DFT results

compound  space group  case  functional  calculated band gap [eV]  lab value
AgTaO3  C2/m  at 3 GPa  M08-SO  6.2  -
HfNbSi4C6  Cm, monoclinic  -  DFT (LDA)  0.0  -
ordered Fe2Si1.5Ge1.5  C222, orthorhombic  [001] axis strained uniaxially by +0.75%  DFT (r2SCAN)  0.3  -
PtSe2  R-3m  -  HSEsol  0.7  PtSe2 (1T, P-3m1): band gap 0.62 eV (film, bilayer, scanning tunneling spectroscopy)
ordered Sr0.5Ca0.5Ti2O5  P1, triclinic  (100)-plane biaxial strain: -2%  DFT (PBEsol)  2.8  -
C54 titanium digermanide  Fddd, orthorhombic  [100] axis strained uniaxially by +3%  DFT (r2SCAN)  0.0  unstrained TiGe2 (Fddd): band gap 0 eV (metallic, no gap)
Sc2MnCuSi4  Amm2, orthorhombic  -  GAM  0.0  -
Ga4Al3N3As4  Imm2  +1% biaxial strain in the (010) plane  hybrid DFT (HSE06)  0.5  -
InGa2Al3As6  P3m1, trigonal  -  LAK  1.1  -
NiAs-type molybdenum mononitride  P63/mmc, hexagonal  -  DFT (LDA)  0.0  MoN (phase not stated): band gap 0 eV (a metal, no gap)
ordered Zn4Al0.5Ga0.5  C2/m, monoclinic  (001)-plane biaxial strain: -1.5%  DFT (PBEsol)  0.0  -
CrHfTaC3  Imm2, orthorhombic  -  mBEEF  0.0  -
Pb2MgSnSe2S2  Pm  on the lattice of Pb2CdSnSe2S2  hybrid DFT (HSE06)  0.2  -
Ir3Zn2  R-3m, rhombohedral  -  DFT (PBEsol)  0.0  -
HfSi3C4  Amm2, orthorhombic  ordered, space group Pm  M06-HF  6.7  -
C2H12Ga2N2  P21/c, monoclinic  -  HSE06+D3(BJ)  6.1  -
Au2GeSe3  Cmc21, orthorhombic  (100)-plane biaxial strain: -1.5%  HSE06+D3(BJ)  1.5  -
UBiTe  P4/nmm, tetragonal  -  DFT (PBEsol)  0.0  -
CsO2Cl  Cmcm, orthorhombic  -  r²SCAN0  5.3  -
Bi6O8S  R-3, rhombohedral  P = 5 GPa  DFT (PBEsol)  1.6  -
SnW2O8  P-3m1  -  HSE06+D3  5.8  -
Y6ScInN8  P2/m  +0.8% uniaxial strain along [100]  GW (G0W0 from PBEsol)  1.1  -
Cu2HgGeSeTe3  Cm, monoclinic  constrained to the Cu2HgGeSTe3 lattice  DFT (PBEsol)  0.0  -
Hf6VSb2  P-62m  -  LDA (VWN)  0.0  -